Calculated properties

tetragonal ordered Hf₀.₅Ti₀.₅NbC₂ (space group I4̄m2), (001)-oriented surface by RPA, on RPBE's structures -> CO adsorption energy (RPA) -0.63 eV
orthorhombic intermetallic SmPd₂Pb (space group Pmma), (001)-oriented surface by DFT (r2SCAN) -> surface energy γ 0.56 J m-2
Li2MgC3 (space group P-4n2) by hybrid DFT (HSE06) -> calculated band-gap energy 2.17 eV
Cu16Se3S5 (space group P1) by DFT (r2SCAN) -> calculated band-gap energy 0.24 eV